Tb₅Mg₂₄ [I4̄3m, #217] was studied in DFT-r2SCAN, where its interband ε2 (3 eV) equals 8.6 and its interband ε2 (5 eV) equals 2.6.
Within DFT-r2SCAN, Zr₂CrAl₃ [P6₃/mmc, #194] is found to have a plasma frequency of 2.73 eV, a rms Fermi velocity of 3.31 ×10⁵ m/s, a resistivity times mean free path of 23.9 ×10⁻¹⁶ Ω m², a lowest plasma frequency of 2.36 eV, a highest plasma frequency of 3.35 eV and a resistivity times mean free path along best axis of 16.8 ×10⁻¹⁶ Ω m².
Y₃Ga₈ [C2/m, #12] was studied in DFT-r2SCAN, where its mean Bader basin volume (Y) equals 16.8 Å³ and its mean Bader basin volume (Ga) equals 21.0 Å³.
Within DFT-r2SCAN, SrMgRuGa₂ [P4/mmm, #123] is found to have a mean Bader basin volume (Sr) of 21.4 Å³, a mean Bader basin volume (Mg) of 9.5 Å³, a mean Bader basin volume (Ru) of 33.7 Å³ and a mean Bader basin volume (Ga) of 24.8 Å³.
Within DFT-r2SCAN, GeRuTe [P2₁/c, #14] is found to have an electrons per atom (filled shells, Ge 4s) of 1.5, a band centre from the valence band top (filled shells, Ge 4s) of -7.92 eV, an electrons per atom (filled shells, Ge 4p) of 2.6, a band centre from the valence band top (filled shells, Ge 4p) of -2.86 eV, an electrons per atom (filled shells, Ru 4d) of 7.5 and a band centre from the valence band top (filled shells, Ru 4d) of -2.12 eV.
C₁₂H₁₄FeN₄O₆ [P1̄, #2] was studied in r²SCAN+rVV10 shifted to the HSE06 gap, where its onset of direct absorption at 10 per μm equals 1.90 eV and its efficiency of an ideal solar cell 0.5 μm thick by direct absorption equals 22.1 %.
Zr3Ti3Au2 [Pmm2] was studied in DFT-r2SCAN, where its electrons per atom (filled shells, Zr 4d) equals 3.3, its band centre from the Fermi level (filled shells, Zr 4d) equals -1.56 eV, its electrons per atom (filled shells, Ti 3d) equals 2.9, its band centre from the Fermi level (filled shells, Ti 3d) equals -1.04 eV, its electrons per atom (filled shells, Au 5d) equals 9.4 and its band centre from the Fermi level (filled shells, Au 5d) equals -5.29 eV.
BaAu₄As₃ [P4/mmm, #123] was studied in DFT-r2SCAN, where its mean Bader basin volume (Ba) equals 25.0 Å³, its mean Bader basin volume (Au) equals 23.0 Å³ and its mean Bader basin volume (As) equals 20.1 Å³.
Within r²SCAN+rVV10 shifted to the HSE06 gap, Pb(BF₄)Br [C2/m, #12] is found to have a refractive index at long wavelengths of 1.72, an electronic permittivity of 2.96, a refractive index at 589 nm of 1.76, a birefringence at long wavelengths of 0.208, a birefringence at 589 nm of 0.235 and a Abbe number of 29.
Within r²SCAN+rVV10, AgPb₂HCl₆ [P2₁/c, #14] is found to have a mean Bader basin volume (Ag) of 22.0 Å³, a mean Bader basin volume (Pb) of 22.5 Å³, a mean Bader basin volume (H) of 2.4 Å³ and a mean Bader basin volume (Cl) of 26.4 Å³.
Within DFT-r2SCAN, Hf₃ZrFe₄ [P4/mmm, #123] is found to have an elastic constant (C11) of 276 GPa, an elastic constant (C12) of 81.1 GPa, an elastic constant (C13) of 72.9 GPa, an elastic constant (C33) of 311 GPa, an elastic constant (C44) of 60.4 GPa and an elastic constant (C66) of 66.3 GPa.
Within DFT-r2SCAN, La7Ta3W4O30 [P-1] is found to have a shear modulus of 61.1 GPa, a Young's modulus of 158 GPa, a Poisson ratio of 0.29, a density of 7.80 g/cm³, a hydrostatic bulk modulus of 124 GPa and a universal anisotropy index of 0.54.
C₆H₅FN₂O [P2₁/c, #14] was studied in r²SCAN+rVV10, where its electron effective mass equals 4.50 electron masses.
Within DFT-r2SCAN, Tl₂Cu₂MnS₄ [C2/m, #12] is found to have a states at Fermi level with spin-orbit coupling of 0.33 per eV per atom.
Within DFT-r2SCAN, Sc3ZrFe8 [R3m] is found to have a bulk modulus of 134 GPa.
CsK₂Sc(PO₄)₂ [P3̄m1, #164] was studied in DFT-r2SCAN, where its electron effective mass equals 1.70 electron masses.